DFT results

r2SCAN run on Mo9Se11 (P63/m) finished: mean force-constant self-term for Mo = 235 N/m, mean force-constant self-term for Se = 130 N/m